We ran DD-PBE0 on HSE06 geometries on Pb on Si's site in beta-Si3N4 [P63/m] (charge -1, spin 1/2, about Cs symmetry, nucleus: N with 2 Si at 1.66 Å and 1 Pb at 2.12 Å, 2.12 Å from the atom with the most spin) (remark: this charge is never the stable one) and found that its ¹⁴N isotropic hyperfine coupling constant is 54.3 MHz, its axial part b of the ¹⁴N hyperfine interaction (A∥ = a_iso + 2b) is 5.63 MHz, its e²Qq/h (¹⁴N) is -2.10 MHz and its site spin magnetisation (Voronoi-cell integration) is 0.113 electrons.
We ran r2SCAN+rVV10 with spin–orbit coupling on In on Se's site in free-standing monolayer 1T-PtSe2 (remark: such values missed their lab check) and found that its (0/+1) CTL above the VBM is 0.13 eV, its (0/+1) CTL below the CBM is 1.27 eV, its ε(+1/0) − E_vac is -5.62 eV, its (-1/0) CTL above the VBM is 0.94 eV, its (-1/0) CTL below the CBM is 0.46 eV and its ε(0/-1) − E_vac is -4.81 eV.
When the gas-phase dissociative ionization e⁻ + MgCpPh → MgCp + Ph⁺ + 2 e⁻ is calculated with PBE0-D3(BJ)//ωB97X-D3(BJ) (remark: not checked against measurements), the thermodynamic threshold (T = 0 K) is 11.23 eV.
We ran TASK on V_O near the interface of orthorhombic HfO2 with its (100) face on amorphous SiO2 (offset 0.7 Å from interface no. 1 toward the interior of the orthorhombic HfO2) (remark: one site in one model; shallow levels aren't counted; a lower state of another sort isn't counted) and found that its stable charge state with the Fermi level at the VBM of orthorhombic HfO2 is 2 e and its most stable charge state for E_F at the conduction band minimum of orthorhombic HfO2 is 0.00 e.
When a C atom (in C5H7O2; bonded to H and 2 C) of reacted acetylacetone (enol) (split into C5H7O2 (on Al) and H (on O)) on bare α-Al2O3 (1-102) substrate (coverage 0.82 × 10¹⁴ cm⁻²) is calculated with HSE06 ΔSCF on r2SCAN+rVV10 geometries (remark: not checked against measurements; other products may be lower), the C 1s core-electron binding energy shift (ΔCEBE) from the C whose bonded neighbours are H and 2 C in gas-phase H(acac) is -0.57 eV.
We ran DD-PBE0 on HSE06 geometries on zirconium substituting for hafnium neighboring fluorine substituting for oxygen (Zr_Hf–F_O) in monoclinic HfO2 (charge 0, spin 1/2, on the O site with 3 Hf at a mean 2.08 Å, about C1 symmetry, nucleus: Zr with 6 O at 2.13 to 2.27 Å and 1 F at 2.22 Å, part of the defect and with the most spin) and found that its site spin magnetisation (Voronoi-cell integration) is 0.522 electrons.
When the aqueous cleavage of the Si-N bond of SiCl(OH)2-NHSiH3 (a cluster model of nitride with leftover Cl) by OH⁻ with N(CH3)4⁺ (microsolvated by 3 additional H2O, c(preassociated etchant) = 1 mol/L, associative path) is calculated with r2SCAN-D4/SMD//B3LYP-D4 (remark: this method missed its lab check; the change with temperature is unreliable; ωB97M-V's Si-N barriers are far below those from measured etch rates), the log₁₀(k_TST/s⁻¹) per bond (80 °C, [preassociated etchant] = 1 M) is 3.1.
When substitutional defect Si_S in an unsupported 1T-ZrS2 sheet one monolayer thick is calculated with HSE (remark: depends on the cell's size; such values missed their lab check), the (0/+1) CTL above the VBM is 1.68 eV, the (0/+1) CTL below the CBM is 0.38 eV and the ε(+1/0) − E_vac is -5.43 eV.
When Sc,W-codoped polar orthorhombic HfO2 (Pca2₁) with 12.5% Sc and 6.25% W on the cation sites (zero stress, single Hf26Sc4W2O64 SQS, single domain, axis 1 ∥ long axis, axis 3 ∥ P (fluorite reference)) is calculated with LDA (remark: not checked against measurements), the elastic stiffness constant C11 is 385 GPa, the elastic stiffness constant C22 is 392 GPa, the elastic stiffness constant C33 is 386 GPa, the elastic stiffness constant C23 is 130 GPa, the elastic stiffness constant C13 is 117 GPa and the elastic stiffness constant C12 is 150 GPa.
We ran dielectric-dependent r2SCAN hybrid on r2SCAN geometries on Cd_Al at a c-type screw threading dislocation in AlN [P6_3mc, #186] (pure screw, b = [0001] along its own line, minimum-energy core found, single defect in a cell 10.0 Å long along the line) (remark: the same calculation in r2SCAN missed its lab check in Si) and found that its binding energy to the dislocation in charge state -1 (positive = attractive) is 2.90 eV.
We ran PBEsol on r2SCAN geometries on a gallium interstitial defect (Ga_i) in Ti2CN [I4_1/amd, #141] (atomically ordered alloy) (remark: not checked against measurements; it pushes an atom of N off its site) and found that its E_sol(Ga) vs. bulk Ga is 8.50 eV.
We ran r²SCAN on a hydrogen interstitial defect neighboring aluminum substituting for zirconium (H_i–Al_Zr) in HfZrO4 [Pc, #7] (total magnetic moment 1 μB for q = -1 and 0 μB for q = -2, metastable configuration at q = -2) (remark: one charge is never the lowest (negative U); one charge would lose its carrier to a band; the host itself traps this carrier about as well; this method missed its lab check) and found that its (-2/-1) CTL above the VBM is 4.65 eV and its (-2/-1) CTL below the CBM is -0.18 eV.
We ran GGA-PBEsol on the band of the O-H stretch of weakly hydrogen-bonded OH bonded to Ga and In (one mode per cell) at the reacting site after the step O-H* + Si(OEt)4 → O-Si(OEt)3* + EtOH on amorphous InGaZnO4 with 6.9 OH per nm² (1.2 nm² cell) (remark: not checked against measurements; one small patch, and a learned potential made the glass; the product may have lower forms) and found that its IR intensity per cell with the field normal to the surface is 26 km/mol.
When RuO2 [P42/mnm] (rutile-type structure, in tension along [001], other stresses relaxed) is calculated with r²SCAN (remark: this method missed its lab check; in r2SCAN an instability sets in before the peak), the ideal tensile strength (first maximum of the true stress) is 58.2 GPa and the ratio of theoretical strength to Young's modulus (σ_th/E) is 0.133.
We ran r2SCAN+rVV10 on a Si atom (bonded to 3 H and N) of intact adsorbed SiH3(NiPr2) on clean anatase TiO2(101) (coverage 0.86 × 10¹⁴ cm⁻²) and found that its minimum Si–H bond length is 1.48 angstrom, its longest Si–H bond is 1.51 angstrom, its d(Si–N) is 1.70 angstrom and its z − z(top heavy atom of the adsorbate-free surface) is 2.5 angstrom.
We ran HSE06 ΔSCF on r2SCAN geometries on rhodium substituting for zirconium (Rh_Zr) in baddeleyite (ZrO2) (charge -3, atom: O with 2 Zr at 2.02 to 2.14 Å and 1 Rh at 2.09 Å, 2.1 Å from the defect) (remark: such values missed their lab check) and found that its O 1s XPS chemical shift vs. the equivalent site in the defect-free crystal is -0.87 eV and its O 1s BE shift referenced to the mean over O sites in the pristine host is -1.12 eV.
When an O atom (in CH3O; bonded to C, and to 3 Ta of the surface) of reacted MeOH (split into CH3O (on Ta) and H (on Ta)) on bare θ-TaN(0001), ending in Ta (coverage 1.12 × 10¹⁴ cm⁻²) is calculated with PBEsol ΔSCF on r2SCAN+rVV10 geometries (remark: not checked against measurements; the surface is metastable, as it has a lower form; other products may be lower), the core-level O 1s binding-energy shift (relative to O bonded to H and C in gaseous MeOH, after adding the adsorbate-free surface's work function) is -1.15 eV.
We ran r2SCAN+rVV10 on the band of the antisymmetric Ru-C stretch of CH2 bonded to C and Ru (2 modes per cell) at the reacting site after the step Ru(dmbd)(CO)3 → Ru(dmbd)(CO)2* + CO* (dmbd = 2,3-dimethylbutadiene) on bare Mo(110) (1.1 nm² cell) (remark: such values missed their lab check in r2SCAN+rVV10; the product may have lower forms) and found that its intensity-weighted ⟨ν̃_harm⟩ is 345 cm⁻¹ and its harmonic frequency ω of the deuterated analog (D for H) is 331 cm⁻¹.
We ran transition-state theory on ωB97M-V//r2SCAN+rVV10 on the reaction O-Mn(EtCp)* + H2O + H2O → O-Mn(OH)* + EtCpH + H2O (co-reactant's ligand exchange; following O-H* + Mn(EtCp)2 → O-Mn(EtCp)* + EtCpH; the grafted Mn is bonded to one O and one OH of the surface) on α-cristobalite SiO2(101) surface with a single-silanol density of 4.9 nm⁻² (cell cross-section 1.63 nm² parallel to the surface) (remark: r2SCAN+rVV10 missed its lab check on barriers; the products lie above the transition state) and found that its log10 of the rate constant in s⁻¹ from the adsorbed state at 100 °C is -4.1, its log10 of the rate constant in s⁻¹ from the adsorbed state at 200 °C is -0.7, its log10 of the rate constant in s⁻¹ from the adsorbed state at 300 °C is 1.5 and its log10 of the rate constant in s⁻¹ from the adsorbed state at 400 °C is 3.1.
When an O atom (bonded to 3 In; 3.13 Å from the defect) at an O vacancy with one H 3.1 Å away (charge -1; as H on metal; the missing O was bonded to 3 In; the metals nearest to the vacant site are In at 1.5 Å, In at 2.1 Å, In at 2.4 Å, Zn at 2.4 Å and In at 3.6 Å) in amorphous ternary oxide containing indium and zinc in a mole ratio of 2 to 1 is calculated with HSE06 on r2SCAN geometries (remark: such values missed their lab check; a learned potential made the glass; it may ionize in a larger cell; metals trap two of the electrons, and in HSE06 such forms are almost never as stable as charge +1; includes a lasting rearrangement of the glass), the nuclear quadrupole coupling constant C_Q of ¹⁷O is -5.17 MHz.
We ran LC-ωPBE-D3(BJ)/SMD//B3LYP-D4 on wet-chemical oxidation of the Ge-Ge bond in the germanium model cluster Ge(OH)3-GeH3 by aqueous H2O2 containing HF (stepwise oxidation mechanism, with 3 additional explicit waters, etchant as a preformed complex at 1 M) (remark: this method missed its lab check; B3LYP-D4 and ωB97M-V disagree, so the saddle may be misplaced; ωB97M-V's barriers for Ge and SiGe are far above those from measured etch rates) and found that its Gibbs energy of activation at 25 °C taken as the largest increase from the reactants or any preceding minimum is 166.8 kJ mol⁻¹ and its log₁₀(k_TST/s⁻¹) per bond (25 °C, [preassociated etchant] = 1 M) is -16.4.
When [Sn(HSO4)(H2O)4]⁺(aq) (roughly square pyramidal, singlet, ligand bound by 1 sulfuryl O, protonated at sulfuryl O; ligand, in any protonation state: sulfate) is calculated with ωB97M-V/SMD//B3LYP-D4 with no outer waters, the net atomic charge of tin from intrinsic atomic orbitals is 1.25 e, the intrinsic atomic orbital charge on the hydrogen sulfate ligand is -0.83 e, the average IAO charge per water ligand is 0.14 e and the charge of the most positive hydrogen atom in the intrinsic atomic orbital basis is 0.444 e.
We ran optB88-vdW//rev-vdW-DF2 on the reaction Cu(hfac)(cod)* → Cu(CF3C(O)CC(CF3)O)(cod)* + H* on Al-terminated θ-CuAl2(001) precovered with 13.7 H per nm² (1.83 nm² cell, cod: 1,5-cyclooctadiene, hfac: hexafluoroacetylacetonate) (remark: the same calculation in rev-vdW-DF2 missed its lab check on clean surfaces' barriers; the surface itself rearranges; the layer rearranges into a higher form than its reference, and a lower one may exist; may include a further rebuilding of the surface; the clean surface was searched harder than the layer; it binds differently on the clean surface) and found that its E_TS(covered) − E_TS(clean), both relative to the gas phase is 0.88 eV.
When As on Si's site next to vanadium (V, which isn't a vacancy) on Si's site in 4H-SiC [P63mc] (4H polytype, charge 0, spin 1, on the hexagonal site of Si and the quasi-cubic site of Si, about Cs symmetry, nucleus: V with 4 C at 2.01 to 2.07 Å, part of the defect and with the most spin) is calculated with PBEsol on HSE06 geometries (remark: not checked against measurements), the vanadium-51 quadrupolar coupling C_Q is -0.82 MHz.